{"compound": "titanium monosilicide", "space_group": "Pnma, orthorhombic", "system": "P_i diffusion, along the [010] axis of maximum diffusivity", "method": "r²SCAN+rVV10 + harmonic transition-state theory on rescaled r²SCAN geometries and vibrations", "remark": "not checked against measurements; most of the impurity would be trapped at vacancies, so a measured diffusivity would be lower", "common logarithm of the diffusion constant in m² s⁻¹ at 100 °C": -26.6, "common logarithm of the diffusion constant in m² s⁻¹ at 400 °C": -17.7, "common logarithm of the diffusion constant in m² s⁻¹ at 800 °C": -13.6, "effective activation energy of diffusivity, −kB d(ln D)/d(1/T), at 400 °C [eV]": 1.47, "base-10 logarithm of the Arrhenius prefactor for diffusion in m²/s at 400 °C": -6.7}
{"compound": "zirconium(III) nitride", "space_group": "Fm-3m, cubic", "system": "Ar_i diffusion, host N pushed off its site and replaced by Ar in the relaxed initial state", "method": "r²SCAN + harmonic transition-state theory", "remark": "not checked against measurements; the small cell strains the interstitial, raising its energy; the small cell strains the saddle, raising its energy; one saddle of the network is mostly a move of host atoms, with an assumed prefactor; most of the impurity would be trapped at vacancies, so a measured diffusivity would be lower", "common logarithm of the diffusion constant in m² s⁻¹ at 100 °C": -30.4, "common logarithm of the diffusion constant in m² s⁻¹ at 400 °C": -20.0, "common logarithm of the diffusion constant in m² s⁻¹ at 800 °C": -15.2, "effective activation energy of diffusivity, −kB d(ln D)/d(1/T), at 400 °C [eV]": 1.72, "base-10 logarithm of the Arrhenius prefactor for diffusion in m²/s at 400 °C": -7.1}
{"compound": "titanium(IV) carbide", "space_group": "Fm-3m, cubic", "system": "Ar_i diffusion, host C pushed off its site and replaced by Ar in the relaxed initial state", "method": "PBEsol + harmonic transition-state theory on rescaled r²SCAN geometries and vibrations", "remark": "not checked against measurements; the lowest interstitial has a host atom off its site, which may take a high barrier to reach; the small cell strains the saddle, raising its energy; a lower path may have been missed; most of the impurity would be trapped at vacancies, so a measured diffusivity would be lower", "common logarithm of the diffusion constant in m² s⁻¹ at 100 °C": -75.2, "common logarithm of the diffusion constant in m² s⁻¹ at 400 °C": -44.5, "common logarithm of the diffusion constant in m² s⁻¹ at 800 °C": -30.3, "effective activation energy of diffusivity, −kB d(ln D)/d(1/T), at 400 °C [eV]": 5.09, "base-10 logarithm of the Arrhenius prefactor for diffusion in m²/s at 400 °C": -6.4}
{"compound": "TaN", "space_group": "P-62m", "system": "Br migration by the interstitial mechanism, at rest Br takes a site of N and pushes that atom out, in the fastest direction, along [001]", "method": "r²SCAN + harmonic transition-state theory", "remark": "not checked against measurements; the small cell strains the interstitial, raising its energy; the small cell strains the saddle, raising its energy; one saddle of the network is mostly a move of host atoms, with an assumed prefactor; a lower path may have been missed; most of the impurity would be trapped at vacancies, so a measured diffusivity would be lower", "common logarithm of the diffusion constant in m² s⁻¹ at 100 °C": -56.2, "common logarithm of the diffusion constant in m² s⁻¹ at 400 °C": -33.9, "common logarithm of the diffusion constant in m² s⁻¹ at 800 °C": -23.6, "effective activation energy of diffusivity, −kB d(ln D)/d(1/T), at 400 °C [eV]": 3.69, "base-10 logarithm of the Arrhenius prefactor for diffusion in m²/s at 400 °C": -6.2}
{"compound": "vanadium disilicide", "space_group": "P6222, hexagonal", "system": "F_i diffusion, along the [001] axis of maximum diffusivity", "method": "r²SCAN + harmonic transition-state theory", "remark": "not checked against measurements; most of the impurity would be trapped at vacancies, so a measured diffusivity would be lower; reaching this path from the most stable site may cost more", "common logarithm of the diffusion constant in m² s⁻¹ at 100 °C": -13.8, "common logarithm of the diffusion constant in m² s⁻¹ at 400 °C": -10.4, "common logarithm of the diffusion constant in m² s⁻¹ at 800 °C": -8.9, "effective activation energy of diffusivity, −kB d(ln D)/d(1/T), at 400 °C [eV]": 0.55, "base-10 logarithm of the Arrhenius prefactor for diffusion in m²/s at 400 °C": -6.3}
{"compound": "hafnium metal", "space_group": "P63/mmc, hexagonal", "system": "F_i diffusion, slowest diffusion direction, almost isotropic", "method": "r²SCAN + harmonic transition-state theory", "remark": "not checked against measurements", "common logarithm of the diffusion constant in m² s⁻¹ at 100 °C": -26.4, "common logarithm of the diffusion constant in m² s⁻¹ at 400 °C": -17.5, "common logarithm of the diffusion constant in m² s⁻¹ at 800 °C": -13.4, "effective activation energy of diffusivity, −kB d(ln D)/d(1/T), at 400 °C [eV]": 1.47, "base-10 logarithm of the Arrhenius prefactor for diffusion in m²/s at 400 °C": -6.5}
{"compound": "titanium", "space_group": "P63/mmc, hexagonal", "system": "He_i diffusion, along the [001] axis of maximum diffusivity", "method": "PBEsol + harmonic transition-state theory on rescaled r²SCAN geometries and vibrations", "remark": "not checked against measurements", "common logarithm of the diffusion constant in m² s⁻¹ at 100 °C": -9.7, "common logarithm of the diffusion constant in m² s⁻¹ at 400 °C": -7.7, "common logarithm of the diffusion constant in m² s⁻¹ at 800 °C": -6.8, "effective activation energy of diffusivity, −kB d(ln D)/d(1/T), at 400 °C [eV]": 0.33, "base-10 logarithm of the Arrhenius prefactor for diffusion in m²/s at 400 °C": -5.2}
{"compound": "titanium trialuminide", "space_group": "I4/mmm, tetragonal", "system": "Ar_i diffusion, direction of highest diffusivity, parallel to the (001) plane, at equilibrium Ar replaces one Al and pushes it off its site", "method": "PBEsol + harmonic transition-state theory on rescaled r²SCAN geometries and vibrations", "remark": "not checked against measurements; the lowest interstitial has a host atom off its site, which may take a high barrier to reach; in the undisturbed crystal it would dissolve less, bind to vacancies much more strongly and perhaps move faster; one saddle of the network is mostly a move of host atoms, with an assumed prefactor; most of the impurity would be trapped at vacancies, so a measured diffusivity would be lower; reaching this path from the most stable site may cost more", "common logarithm of the diffusion constant in m² s⁻¹ at 100 °C": -21.6, "common logarithm of the diffusion constant in m² s⁻¹ at 400 °C": -15.0, "common logarithm of the diffusion constant in m² s⁻¹ at 800 °C": -12.0, "effective activation energy of diffusivity, −kB d(ln D)/d(1/T), at 400 °C [eV]": 1.09, "base-10 logarithm of the Arrhenius prefactor for diffusion in m²/s at 400 °C": -6.9}